Computed values

Crystal, Space group, System, Theory, Remark, Result
InSiP, R3m, -, PBEsol, -, lowest optical phonon at the zone centre (negative if imaginary) 46.25 cm⁻¹
triclinic C₁₉H₁₅NO₆S₄, "P1̄, triclinic", under an applied pressure of 0.5 GPa, rVV10, -, lowest optical phonon at the zone centre (negative if imaginary) 31.43 cm⁻¹
orthorhombic Lu₃Si₅N₉O, "Pbcm, orthorhombic", -, PBEsol, -, lowest optical phonon at the zone centre (negative if imaginary) 27.68 cm⁻¹; mean electronic relative permittivity 5.122; long-wavelength refractive index (mean over directions) 2.263
orthorhombic LiAu₃La₄, "Pmm2, orthorhombic", -, r2SCAN, -, lowest optical phonon at the zone centre (negative if imaginary) 11.51 cm⁻¹
tetragonal Ga₅Cr₂Ti, "I4/mmm, tetragonal", -, PET-OMat-S (machine-learned potential), not the ground state, lowest optical phonon at the zone centre (negative if imaginary) 100.6 cm⁻¹
tetragonal CoZrHfSi₂, "I4̄m2, tetragonal", -, r2SCAN, -, lowest optical phonon at the zone centre (negative if imaginary) 72.62 cm⁻¹
tetragonal CoIrSi, "P4/nmm, tetragonal", -, r2SCAN, -, lowest optical phonon at the zone centre (negative if imaginary) 75.77 cm⁻¹
cubic AlFeMnW, "F4̄3m, cubic", -, r2SCAN, -, lowest optical phonon at the zone centre (negative if imaginary) 194.9 cm⁻¹
trigonal RuCs₂F₆, "P3̄m1, trigonal", -, r2SCAN, "doubtful: the run may have ended in a false, metastable or unconverged electronic or spin state", lowest optical phonon at the zone centre (negative if imaginary) -972.3 cm⁻¹
In5GaN3As3, Cm, -, MACE-MPA-0 (machine-learned potential), -, lowest optical phonon at the zone centre (negative if imaginary) 35.82 cm⁻¹
rhombohedral Ga₂IrBa, "R3̄m, rhombohedral", -, SevenNet-0 (machine-learned potential), -, lowest optical phonon at the zone centre (negative if imaginary) 48.62 cm⁻¹
tetragonal BiSnIn, "I4mm, tetragonal", -, PBEsol, -, lowest optical phonon at the zone centre (negative if imaginary) 42.43 cm⁻¹
tetragonal Cu₆AgPt, "P4/mmm, tetragonal", -, PBEsol, -, lowest optical phonon at the zone centre (negative if imaginary) 100.2 cm⁻¹
triclinic C₂₂H₁₂N₂O₂S, "P1̄, triclinic", under an applied pressure of 1.5 GPa, r²SCAN+D3(BJ), -, lowest optical phonon at the zone centre (negative if imaginary) 45.57 cm⁻¹
rhombohedral Cr₃Ti₄C₂N₅, "R3m, rhombohedral", -, SevenNet-0 (machine-learned potential), -, lowest optical phonon at the zone centre (negative if imaginary) -92.10 cm⁻¹
rhombohedral ScBN₂, "R3m, rhombohedral", -, r2SCAN, -, lowest optical phonon at the zone centre (negative if imaginary) 110.9 cm⁻¹
cubic CuIrBa₂O₆, "Fm3̄m, cubic", -, PET-OMat-S (machine-learned potential), -, lowest optical phonon at the zone centre (negative if imaginary) 69.96 cm⁻¹
Y2ScRu9, R-3m, -, SevenNet-0 (machine-learned potential), -, lowest optical phonon at the zone centre (negative if imaginary) 37.68 cm⁻¹
Cs4CdIn2Cl12, R-3m, -, PET-OMAD-S (machine-learned potential), -, lowest optical phonon at the zone centre (negative if imaginary) 30.35 cm⁻¹
orthorhombic MoVB₂, "Amm2, orthorhombic", -, SevenNet-0 (machine-learned potential), -, lowest optical phonon at the zone centre (negative if imaginary) 150.6 cm⁻¹
orthorhombic CoRu, "Pmma, orthorhombic", -, PBEsol, -, lowest optical phonon at the zone centre (negative if imaginary) 152.2 cm⁻¹
hexagonal pentacopper silicide, "P6̄2m, hexagonal", -, MACE-MPA-0 (machine-learned potential), -, lowest optical phonon at the zone centre (negative if imaginary) 112.8 cm⁻¹
PbTaNO2, P4mm, -, HISS+SOC, -, lowest optical phonon at the zone centre (negative if imaginary) -84.11 cm⁻¹
trigonal Cd₃HgSe₂Te₂, "P3m1, trigonal", -, PBEsol, -, lowest optical phonon at the zone centre (negative if imaginary) 21.23 cm⁻¹
Ag6AlSn3, Cm, -, PET-OMAD-S (machine-learned potential), -, lowest optical phonon at the zone centre (negative if imaginary) 43.59 cm⁻¹
OsIn2, Fddd, -, PET-OMAD-S (machine-learned potential), -, lowest optical phonon at the zone centre (negative if imaginary) 44.62 cm⁻¹
LaEuAg2Cu2Ge4, C222, -, SevenNet-0 (machine-learned potential), -, lowest optical phonon at the zone centre (negative if imaginary) 40.43 cm⁻¹
Mo2Co3Al, P63/mmc, -, PET-OMat-S (machine-learned potential), -, lowest optical phonon at the zone centre (negative if imaginary) 67.09 cm⁻¹
cubic Ni₂Lu, "Fd3̄m, cubic", at the lattice parameters of ScNi₂, optPBE-vdW, -, lowest optical phonon at the zone centre (negative if imaginary) 126.5 cm⁻¹
Nb3ZrBi2P2, P3m1, -, PBEsol, -, lowest optical phonon at the zone centre (negative if imaginary) 72.29 cm⁻¹
CuMg5, P4/mmm, -, PBEsol, -, lowest optical phonon at the zone centre (negative if imaginary) 90.95 cm⁻¹
WIr2Co, P4/mmm, -, MACE-MPA-0 (machine-learned potential), -, lowest optical phonon at the zone centre (negative if imaginary) 103.9 cm⁻¹